DFT results

compound & symmetry & case & theory & result \\
\hline
NiMn$_2$Te$_6$ & P-31m & - & r2SCAN+rVV10 & ⟨V$_{Bader}$⟩(Ni) 12.4 Å^3; ⟨V$_{Bader}$⟩(Mn) 12.4 Å^3; ⟨V$_{Bader}$⟩(Te) 31.8 Å^3 \\
Sr4MoO6 & C2/c & - & r2SCAN+U & band gap pressure coefficient -8.1 meV/GPa; theoretical band gap volume deformation potential 0.81 eV; theoretical slope of the minimum direct gap vs. ln(V/V$_0$) 0.70 eV; volume dependence of the magnetic moment, ∂ln m/∂ln V 0.12; inverse volume compressibility 101 GPa \\
Ba2Zn15In2 & R-3m & - & r2SCAN & EFG V$_{zz}$ (Ba) 0.73 ×10²¹ V/m²; η of the EFG at Ba 0.00; magnitude of C$_Q$(Ba) 4.19 MHz; maximum barium nuclear quadrupole resonance (NQR) frequency 2.10 MHz; EFG V$_{zz}$ (In) -5.79 ×10²¹ V/m²; η of the EFG at In 0.00 \\
Co$_8$RuSe$_8$ & Fm-3m & ruthenium-99 Mössbauer spectra & r2SCAN & isomer shift at Ru nuclei with respect to a metallic Ru absorber -0.67 mm/s; Mössbauer quadrupole coupling of ruthenium -0.08 mm/s; EFG V$_{zz}$ (Ru) -1.05 ×10²¹ V/m²; η of the EFG at Ru 0.00 \\
AmCm(PO$_4$)$_2$ & I-4m2 & - & r2SCAN & m$_e$* (DOS) 14 m₀; effective conduction band density of states (300 K) 1.4e+21 cm^-3; energy separation to the next conduction band of the same spin 2.61 eV; energy offset to the CBM of the other spin channel 2.47 eV; hole effective mass 15 m₀; hole DOS mass m$_{dh}$ 10 m₀ \\
La$_3$YFe$_4$O$_{12}$ & Pm & - & r2SCAN+U & ratio of bulk to shear moduli (K/G) 2.14; longitudinal wave velocity 6.77 km/s; transverse elastic wave velocity v$_t$ 3.64 km/s; average sound velocity 4.06 km/s; Debye temperature θ$_D$ 528 K; theoretical minimum κ$_L$ 1.5 W/(m K) \\
Rb$_2$Pt(IO$_3$)$_6$ & R-3 & - & r2SCAN & average Bader charge of Rb 0.90 e; average Bader charge of Pt 1.72 e; average Bader charge of I 2.68 e; average Bader charge of O -1.09 e \\
Sc12Ni6Au & Im-3 & - & r2SCAN & shortest Ni–Ni distance 2.34 Å; shortest Sc–Ni bond length 2.46 Å; shortest Sc–Au bond length 3.11 Å \\
V$_3$Cr$_2$Au & P4/mmm & - & r2SCAN & reflectance trough wavelength 600 nm; reflectivity at the dip 54 % \\
Mn3GaC & Pm-3m & - & r2SCAN + SOC & magnetocrystalline anisotropy K -1.37 MJ/m³; magnetic anisotropy energy (MAE) -0.18 meV per magnetic atom \\
Ba$_3$SrAu & Cm & - & r2SCAN & bulk modulus K 12 GPa \\
SrY$_3$Zn$_4$ & P4/mmm & - & r2SCAN & mean atomic volume 24.0 A^3/atom \\
Rb$_2$LuSi$_4$O$_{10}$F & P2$_1$/m & - & HSE06 & theoretical minimum direct band gap 6.75 eV; theoretical band gap with SOC 6.44 eV \\
orthorhombic calcium dichloride & Pnnm & - & r2SCAN+rVV10 & ratio of bulk to shear moduli (K/G) 2.07; longitudinal wave velocity 4.55 km/s; transverse elastic wave velocity v$_t$ 2.47 km/s; average sound velocity 2.75 km/s; Debye temperature θ$_D$ 272 K; theoretical minimum κ$_L$ 0.58 W/(m K) \\
BaCu2Sn & P63/mmc & - & HSE06 & theoretical band gap 0.00 eV \\
Na2Ni(CO3)2 & R-3 & - & r2SCAN+U shifted to the HSE06 gap & direct-transition absorption onset at α = 1 × 10⁴ cm⁻¹ 5.43 eV; theoretical onset–gap separation (E$_{onset}$ − E$_{gap}$) 0.29 eV; direct-transition absorption onset at α = 10 × 10⁴ cm⁻¹ 5.92 eV; optical absorption coefficient for vertical transitions at a wavelength of 589 nm 0.00 per μm; theoretical maximum power conversion efficiency of a 0.5 μm thick solar cell from direct absorption 0.0 % \\